Simulation summary

amorphous InGaZnO4 with a low mass density of 5.53 g cm⁻³, O atom (bonded to 2 In and 1 Zn; 3.86 Å from the defect) at an O vacancy holding two H (charge 0; as two H on metals; the missing O was bonded to 4 In; nearest metals In at 2.1 Å, In at 2.3 Å, In at 2.3 Å, In at 2.5 Å and Zn at 3.5 Å)
functional: LAK on r²SCAN geometries
remark: such values missed their lab check; a learned potential made the glass; the structure isn't a minimum in HSE06
quadrupole coupling C_Q of ¹⁷O: 4.73 MHz